First-principles data

- wurtzite ZnS (space group P63mc), +1.2% shear strain between [11-20] and [1-100]: PET-OMat-S (machine-learned potential) energy relative to the unstrained structure 0.307 meV atom⁻¹, shear stress σ$_s$ 0.408 GPa
- Sr$_2$CaO$_3$ (space group P-3m1), -1.2% equibiaxial strain in (0001): rigid-ion Morse (force field) energy relative to the unstrained structure 1.891 meV atom⁻¹, half-trace of the in-plane stress tensor (compression negative) -1.642 GPa